{"formula": "(0001) hexagonal chromium disilicide surface", "case": "outermost layer CrSi2, subsurface CrSi2, from the bulk band edges", "xc": "DFT-HSE06", "valence band maximum below the vacuum level [eV]": 4.16}